FeSi2 (Cmce); strained cells' levels (r²SCAN, without spin-orbit coupling); DP constant for holes: 1.8 eV
CdI2-type germanium diiodide (P-3m1); strained cells' levels (r²SCAN, without spin-orbit coupling); DP constant for holes: 3.6 eV